Simulation summary

| compound | symmetry | method | calculated bandgap energy [eV] |
|---|---|---|---|
| TaSn₂S₃Se₃ | P3m1 | r2SCAN+rVV10 | 0.00 |